trigonal HfZrSnSe6 (hafnium zirconium tin selenide) in No. 156 was studied in HSE06@PBE, where its calculated lowest direct bandgap equals 1.693 eV.